Compound & Symmetry & Case & Theory & Remark & Result \\
\hline
Zn2SnSiAs4 & I-42m & - & r²SCAN+D3(BJ) & doubtful & electron effective mass m* 0.15 m0 \\
TiTaMoAl (110) surface & P4mm & 4.6 Å film & rev-vdW-DF2 & doubtful: it includes the strain energy of another functional's geometry & surface energy γ 2.3 J/m² \\
NbW4Mo & Cmm2 & - & HSE06 & - & DOS near EF (about ±0.2 eV) 0.355 states/eV per atom \\
chalcopyrite zinc germanium arsenide & - & nickel incorporated on the zinc sublattice (Ni_Zn), 6.25% Ni & LC-ωPBE & - & maximum local spin moment 1.267 μ_B \\